* α-cristobalite SiO2(101) at a hydroxyl coverage of 4.9 nm⁻² (one OH per silanol Si), reaction O-H* + TiCp(NMe2)3 → O-Ti(C5H5)(NMe2)2* + HNMe2 (first ligand exchange), 1.63 nm² supercell: r2SCAN+rVV10 (remark: the saddle covers only a later part of the step) zero-point correction to the activation barrier (from the start of the path) 0.00 eV, zero-point correction to the transition-state energy (relative to the separated reactants) 0.07 eV
* clean Ge(001)-(2×1) apart from the reaction site, reaction GeCl3* → GeCl2* + Cl* (decomposition of an adsorbed fragment; the group's Cl moves to a surface Ge atom that is two bonds from its site, and its Ge atom bonds to a surface Ge atom that is two bonds from its site) at the two atoms of one dimer (Ge-GeCl3 and Ge-Cl), 2.56 nm² surface cell: r2SCAN+rVV10 (remark: other bonds change too) zero-point correction to the activation barrier -0.02 eV
* fluorinated α-Al2O3 (0001) surface with an F coverage of 15.3 nm⁻², ligand transfer F* + AlCl(CH3)2 → CH3* + AlFCl(CH3), which hands CH3 to a top Al atom (originally bonded to 3 O and 3 F; already with 1 CH3 in place of as many F), 1.37 nm² surface cell: r2SCAN+rVV10 (remark: other bonds change too) zero-point correction to the activation barrier (from the adsorbed state) -0.01 eV, zero-point correction to the transition-state energy (relative to the separated reactants) 0.00 eV
* monoclinic HfO2(-111) hydroxylated to 2.3 terminal OH/nm² and 2.3 bridging OH/nm², reaction O-H* + NbF5 → O-NbF4* + HF (first ligand exchange), 1.31 nm² supercell: r2SCAN+rVV10 (remark: other bonds change too) zero-point correction to the activation barrier (from the adsorbed state) -0.08 eV, zero-point correction to the adsorption energy before reaction 0.07 eV
* β-Ga2O3(010) covered by 2.9 terminal F and 8.7 bridging F atoms per nm², etch step *GaF2 + HCl(g) → *GaF2-Cl + H (on 1 O) (HCl splitting its H-Cl bond), at a site with one Ga that starts bonded to F at 1.75, F at 1.99, O at 1.87, O at 1.87 and O at 2.05 Å, 1.37 nm² cell: r2SCAN+rVV10 (remark: the surface is metastable, as it has a lower form) zero-point correction to the activation barrier (from the adsorbed state) -0.05 eV, zero-point correction to the transition-state energy (relative to the separated reactants) 0.01 eV, zero-point correction to the adsorption energy before reaction 0.06 eV, zero-point correction to the reaction energy (from the separated reactants to the product) 0.16 eV
* Si(111) covered by 1 ML H (one per top Si atom), etch step (*Si)2SiI2 + I(g) → (*Si)SiI3 + *Si• (I• breaking the Si-Si back bond; once the site has reacted with 1 HI), 1.15 nm² surface cell: r2SCAN+rVV10 (remark: its electronic state is in doubt) zero-point correction to the activation barrier (from the adsorbed state) -0.02 eV
* bare (-111) surface of monoclinic ZrO2, ligand transfer O* + SiF4 → O-SiF3* + F*, which hands F to a top Zr atom (originally bonded to 6 O), 1.33 nm² surface cell: r2SCAN+rVV10 (remark: the saddle covers only a later part of the step) zero-point correction to the activation barrier (from the adsorbed state) -0.02 eV, zero-point correction to the transition-state energy (relative to the separated reactants) 0.03 eV
* β-Si3N4(0001) with 6.0 Si-H and 6.0 NH per nm², etch step (*N)2(*NH)SiH + H2O(g) → (*N)2(*NH)Si(OH) + H2(g) (H2O replacing H), 1.50 nm² surface cell: r2SCAN+rVV10 zero-point correction to the activation barrier (from the adsorbed state) -0.13 eV, zero-point correction to the transition-state energy (relative to the separated reactants) -0.04 eV, zero-point correction to the adsorption energy before reaction 0.08 eV, zero-point correction to the reaction energy (from the separated reactants to the separated products) -0.15 eV
* hydroxylated anatase TiO2(001) with 4.7×10¹⁴ cm⁻² terminal OH groups, reaction O-H* + TiBr4 → O-TiBr3* + HBr (first ligand exchange), 1.28 nm² surface cell: r2SCAN+rVV10 (remark: other bonds change too) zero-point correction to the activation barrier (from the adsorbed state) -0.12 eV, zero-point correction to the adsorption energy before reaction 0.02 eV
* α-AlF3(11-20), ligand transfer F* + SiCl4 → Cl* + SiFCl3, which hands Cl to a top Al atom (originally bonded to 5 F), 1.39 nm² cell: r2SCAN+rVV10 zero-point correction to the activation barrier (from the adsorbed state) 0.00 eV, zero-point correction to the transition-state energy (relative to the separated reactants) 0.03 eV, zero-point correction to the adsorption energy before reaction 0.03 eV, zero-point correction to the reaction energy (from the separated reactants to the separated products) 0.00 eV
* H-terminated Si0.5Ge0.5(100)-(2×1) with one H per dimer atom, etch step (*Ge)(*GeH)(*Si)Si(OH) + H2O(g) + H2O(g) → (*Ge)(*Si)Si(OH)2 + *GeH2 + H2O(g) (H2O breaking the Si-Ge dimer bond, with a second H2O as the proton's relay), Si site with initial bond lengths Si–O 1.66 Å, Si–Si 2.36 Å, Si–Ge 2.40 and 2.46 Å, cleavage of the 2.46 Å bond, 1.22 nm² surface cell: r2SCAN+rVV10 (remark: one random arrangement of the alloy; the saddle may be that of another motion) zero-point correction to the activation barrier (from the adsorbed state) -0.05 eV, zero-point correction to the transition-state energy (relative to the separated reactants) 0.14 eV